compound & space group & system & method & remark & result \\
\hline
YGaF$_6$ & Fm$\bar{3}$m & -1% (001) biaxial strain & HSE06+BSE & - & binding energy of the lowest direct exciton 2.159 eV; energy of the lowest bright exciton 7.377 eV; refractive index at 589 nm with excitons 1.486 \\
AgNO$_3$ & R$\bar{3}$c & - & HSE06+BSE & - & binding energy of the lowest direct exciton 1.462 eV; energy of the lowest bright exciton 2.816 eV \\
BTeF & R3m & - & HSE06+BSE & - & binding energy of the lowest direct exciton 0.468 eV; energy of the lowest bright exciton 2.938 eV; refractive index at 589 nm with excitons 3.009 \\
SiGeO$_4$ & Cc & +1.6% biaxial strain parallel to (001), zero out-of-plane strain & HSE06+BSE & - & binding energy of the lowest direct exciton 1.409 eV; refractive index at 589 nm with excitons 1.606 \\
AgIO$_3$ & R3m & - & G0W0+BSE & - & binding energy of the lowest direct exciton 1.027 eV \\
LaCoH$_6$ & R$\bar{3}$m & -1.5% (0001) biaxial strain & HSE06+BSE & doubtful & binding energy of the lowest direct exciton 0.632 eV \\
KBiF4 & P4/mmm & - & HSE06+BSE & - & binding energy of the lowest direct exciton 1.069 eV; energy of the lowest bright exciton 5.106 eV; refractive index at 589 nm with excitons 1.813 \\
Ca2Ti3O8 & C2/m & at 15 GPa & HSE06+BSE & - & binding energy of the lowest direct exciton 0.902 eV; energy of the lowest bright exciton 3.872 eV; refractive index at 589 nm with excitons 2.244 \\